First-principles data

the hexagonal tungsten disilicide (0001) surface (No. 181) (4.4 Å thick film) was studied in rVV10 (remark: doubtful: it includes the strain energy of another functional's geometry), where its surface energy equals 2.17 J m⁻².
Within PBEsol, the gallium phosphide (110) surface (21.1 Å thick film) is found to have a surface energy of 0.89 J m⁻². When it is measured, the surface energy is 1.5 J/m² (single crystal, (110) face, indentation bend fracture).
Within rigid-ion Morse (force field), the magnesium metasilicate (001) surface (No. 12) (11.0 Å thick film) is found to have a surface energy of 1.60 J m⁻².
the antifluorite diberyllium boride (111) surface (13.2 Å thick film) was studied in PET-OMat-S (machine-learned potential), where its surface energy equals 1.47 J m⁻².